{"compound": "Ge2SiCAs4O2", "space_group": "P1, No. 1", "system": "superlattice with a 2 + 2 repeat", "method": "GGA-PBEsol", "mean electron effective mass [m_e]": 0.52}
{"compound": "BaSrHfSnO6", "space_group": "F-43m, No. 216", "system": "superlattice with a 1 + 1 repeat", "method": "LDA", "mean electron effective mass [m_e]": 0.35}
{"compound": "SiGeS4", "space_group": "Pbcm, No. 57", "system": "superlattice with a 2 + 2 repeat", "method": "PBE+D3(BJ)", "mean electron effective mass [m_e]": 0.82}
{"compound": "KNaLi2Te2", "space_group": "Pmma", "system": "1 + 1 superlattice", "method": "LDA", "mean electron effective mass [m_e]": 0.23}
{"compound": "Y2TaNbO8", "space_group": "P2, No. 3", "system": "superlattice with a 1 + 1 repeat", "method": "GGA-PBEsol", "remark": "doubtful", "mean electron effective mass [m_e]": 3.01}
{"compound": "Sn2Ge2TeSSe2", "space_group": "Pm, No. 6", "system": "superlattice with a 1 + 1 repeat", "method": "rev-vdW-DF2", "mean electron effective mass [m_e]": 0.23}
{"compound": "MoWSSe3", "space_group": "P3m1, No. 156", "system": "superlattice with a 1 + 1 repeat", "method": "r2SCAN+rVV10", "mean electron effective mass [m_e]": 0.52}
{"compound": "WMoSeSTe2", "space_group": "P3m1, No. 156", "system": "superlattice with a 1 + 1 repeat", "method": "r2SCAN+rVV10", "mean electron effective mass [m_e]": 0.86}